Computed values

trigonal Co6CAs2 (P-31m), at 10 GPa by DFT-PBEsol -> atomic volume 11 A^3/atom
tetragonal AgLi2AsTe4 (I-42m) by SG4 -> atomic volume 29 A^3/atom